According to LDA, the Hf-W-Pd compound Hf2WPd in #123 (ε_[110] = +1.5%, uniaxial) has a D(E) averaged from about 0.2 eV below to about 0.2 eV above EF of 0.694 states/eV per atom and an average vF of 4.266 10⁵ m/s.
According to r2SCAN, Ru2YSiP in #107 (keeping the YFe2SiP lattice) has a D(E) averaged from about 0.2 eV below to about 0.2 eV above EF of 0.367 states/eV per atom.
At the PBEsol level, Ta5Sn in Cmmm shows a D(E) averaged from about 0.2 eV below to about 0.2 eV above EF of 0.718 states/eV per atom, a G_Hill of 67.17 GPa, a Hill Young's modulus EH of 180.8 GPa, an intraband plasma frequency ωp (isotropic average) of 3.667 eV, a bulk resistivity × MFP, directional mean of 14.82 10⁻¹⁶ Ω m² and an isotropic Poisson ratio (VRH) of 0.346.
At the WC level, MnLuNO in #123 (remark: not the ground state) shows a D(E) averaged from about 0.2 eV below to about 0.2 eV above EF of 0.221 states/eV per atom, an average vF of 4.806 10⁵ m/s, a degree of spin polarisation around EF of -1.71 % and a maximum spin magnetic moment on a single atom of 4.112 μB.
At the HSE06 level, the Ta-Ir-Al compound TaIrAl in #74 shows a D(E) averaged from about 0.2 eV below to about 0.2 eV above EF of 0.610 states/eV per atom.
According to WC, the Nb-W-Zn compound Nb6WZn in #139 has a D(E) averaged from about 0.2 eV below to about 0.2 eV above EF of 1.098 states/eV per atom.
At the r2SCAN level, MgAlIn2 in I-4m2 (+3% biaxial strain in the (001) plane) shows a D(E) averaged from about 0.2 eV below to about 0.2 eV above EF of 0.375 states/eV per atom, an average vF of 12.87 10⁵ m/s and an average in-plane stress (σxx + σyy)/2 (tensile > 0) of 1.121 GPa.
At the HSE06 level, the lead germanide PbGe3 in #160 shows a D(E) averaged from about 0.2 eV below to about 0.2 eV above EF of 0.076 states/eV per atom.
According to LDA, the Ru-Ni-Al compound RuNi3Al4 in #123 has a D(E) averaged from about 0.2 eV below to about 0.2 eV above EF of 0.476 states/eV per atom.
At the mBEEF level, the Rb-Sr-In compound Rb2SrIn in #123 (keeping the Ba2SrIn lattice) (remark: doubtful) shows a D(E) averaged from about 0.2 eV below to about 0.2 eV above EF of 1.044 states/eV per atom and an average vF of 2.589 10⁵ m/s.
At the r2SCAN-L level, In5N2PAs2 in R3m shows a D(E) averaged from about 0.2 eV below to about 0.2 eV above EF of 0.085 states/eV per atom.
According to LDA, Ni3Co4Ge2 in P-3m1 has a D(E) averaged from about 0.2 eV below to about 0.2 eV above EF of 1.238 states/eV per atom, a degree of spin polarisation around EF of -53.35 % and a maximum spin magnetic moment on a single atom of 1.114 μB.
At the HSE06 level, the barium rhenium nitride BaReN3 in #63 (keeping the BaMnN3 lattice) shows a D(E) averaged from about 0.2 eV below to about 0.2 eV above EF of 0.226 states/eV per atom.
According to PBEsol, ZnSiAs2 in #160 (at 3 GPa) has a D(E) averaged from about 0.2 eV below to about 0.2 eV above EF of 0.147 states/eV per atom.
At the LDA level, Ca2GeAl in #63 shows a D(E) averaged from about 0.2 eV below to about 0.2 eV above EF of 0.504 states/eV per atom.
According to BEEF-vdW, CaAg2InS4 in I-42m has a D(E) averaged from about 0.2 eV below to about 0.2 eV above EF of 0.173 states/eV per atom.
According to r2SCAN+SOC, AgRbAsCl6 in #5 (remark: doubtful: the average over energy may be far from the value at the Fermi level itself, and can even change the other way) has a D(E) averaged from about 0.2 eV below to about 0.2 eV above EF of 0.580 states/eV per atom.
According to BEEF-vdW, Zr2S2SeTe in #156 has a D(E) averaged from about 0.2 eV below to about 0.2 eV above EF of 0.275 states/eV per atom.
According to LDA (VWN), the yttrium platinum phosphide YPt3P in #99 ((001) biaxial strain, ε = -3%) has a D(E) averaged from about 0.2 eV below to about 0.2 eV above EF of 0.378 states/eV per atom.
At the rSCAN level, the Rh-Pd-Zn-Al compound RhPdZnAl in #99 (at 6 GPa) shows a D(E) averaged from about 0.2 eV below to about 0.2 eV above EF of 0.281 states/eV per atom and an average vF of 6.393 10⁵ m/s.
According to r2SCAN, NiCoTe2O2 in #99 (+2.4% biaxial (001) strain at constant perpendicular cell length) has a D(E) averaged from about 0.2 eV below to about 0.2 eV above EF of 0.512 states/eV per atom, a degree of spin polarisation around EF of -3.33 % and a maximum spin magnetic moment on a single atom of 2.333 μB.
According to revTPSS, La4Se3S in #221 (keeping the Y4Se3S lattice) (remark: doubtful: the k-mesh, or the interpolation on it, may be too coarse) has a D(E) averaged from about 0.2 eV below to about 0.2 eV above EF of 0.417 states/eV per atom.
At the HSE06 level, the Ti-Ir compound TiIr5 in #65 shows a D(E) averaged from about 0.2 eV below to about 0.2 eV above EF of 0.617 states/eV per atom.
According to LDA, the barium titanium tin selenide Ba2TiSnSe6 in #225 (remark: doubtful) has a D(E) averaged from about 0.2 eV below to about 0.2 eV above EF of 0.383 states/eV per atom.